DFT results

SrGaSiH [P3m1, #156], (0001) plane strained biaxially by +1% / DFT (PBEsol) / C33 63.06 GPa / C44 44.05 GPa / E_strain 1.873 meV per atom / average in-plane normal stress (+ tensile, − compressive) 1.755 GPa / VRH Poisson's ratio 0.168 / polycrystalline longitudinal sound velocity 5.112 km s⁻¹
Ru2PtNi [P-6m2] / PET-OMAD-S (machine-learned potential) / average volume per atom 13.1 Å³ per atom